Calculated properties

ScNiAlN (P4/nmm), (100) surface, 5.0 Å film | GGA-PBEsol | work function φ: 3.7 eV
Co3PdNi (R3m, no. 160), (11-20) surface plane, 6.4 Å thick film | r²SCAN | work function φ: 4.5 eV
Yb5Si3 (P63/mcm), (10-11) surface, 4.8 Å film | r²SCAN | work function φ: 2.9 eV
Pt5Ag6, (100) surface slab, approx. thickness: 9 Å, orientation: {211} (parent cubic basis), substitution: Ni for outermost Pt | r²SCAN (remark: doubtful) | work function φ: 4.5 eV
RbCrSe2 (P-3m1, no. 164), (11-20) surface plane, 3.8 Å thick film | r²SCAN (remark: doubtful) | work function φ: 3.3 eV
SrPd2Si2, (100) surface slab, thickness of about 8 Å, with substitution of the outermost Pd by Cu | vdW-DF-cx | work function φ: 3.4 eV
YbAu2 (I4/mmm, no. 139), (110) surface plane, 12.9 Å thick film | SG4 | work function φ: 3.4 eV
Ni3AgSn2Sb (Cm, no. 8), (010) surface plane, 4.1 Å thick film | GGA-PBEsol | work function φ: 4.5 eV
MgRuGa, (110) surface slab, thickness of about 14 Å, with substitution of the outermost Ga by In | SG4 | work function φ: 4.2 eV
RhAuCuZn (F-43m), (110) surface, 10.6 Å film | HSE | work function φ: 4.6 eV
Cr5Al (P4/mmm, no. 123), (101) surface plane, 10.9 Å thick film | r²SCAN (remark: doubtful) | work function φ: 3.8 eV
NiAgCu2 (I4/mmm, no. 139), (100) surface plane, 9.3 Å thick film | HSE | work function φ: 4.5 eV